{"compound": "Ba3Al2GeSi", "space_group": "Imm2", "method": "DFT-r2SCAN", "ΔEf [eV atom⁻¹]": -0.5}
{"compound": "ZrNiCuSi2", "space_group": "I-4m2", "method": "DFT-PBEsol", "ΔEf [eV atom⁻¹]": -0.7}
{"compound": "Ac2La4O8IBr", "space_group": "I4/mmm", "method": "DFT-HSE06", "ΔEf [eV atom⁻¹]": -3.4}
{"compound": "TaTiCoRu5", "space_group": "Pm", "method": "DFT-r2SCAN", "ΔEf [eV atom⁻¹]": -0.1}
{"compound": "Zn2AlGa3Se4S4", "space_group": "P222", "method": "SevenNet-l3i5 (machine-learned potential)", "ΔEf [eV atom⁻¹]": -0.7}
{"compound": "Rb4CaCdSn2", "space_group": "C2/m", "method": "DFT-r2SCAN", "ΔEf [eV atom⁻¹]": -0.2}
{"compound": "ScGa3Al3N7", "space_group": "R3m", "method": "DFT-PBEsol", "ΔEf [eV atom⁻¹]": -0.9}
{"compound": "Ca2Al3Se6", "space_group": "C2/m", "method": "DFT-HSE06", "ΔEf [eV atom⁻¹]": -1.2}
{"compound": "MnCoNi2", "space_group": "I4/mmm", "method": "DFT (LDA)", "remark": "doubtful: it includes the strain energy of another functional's geometry", "ΔEf [eV atom⁻¹]": 0.0}
{"compound": "HfS", "space_group": "I41md", "method": "SevenNet-0 (machine-learned potential)", "ΔEf [eV atom⁻¹]": -1.4}
{"compound": "CrPd2O6", "space_group": "C2/m", "system": "ultrathin sheet, 1L", "method": "DFT-HSE06", "remark": "doubtful: it includes the strain energy of another functional's geometry", "ΔEf [eV atom⁻¹]": -0.7}
{"compound": "LiBa3SrBi3O12", "space_group": "R-3m", "method": "MACE-MPA-0+D3(BJ) (machine-learned potential)", "ΔEf [eV atom⁻¹]": -2.0}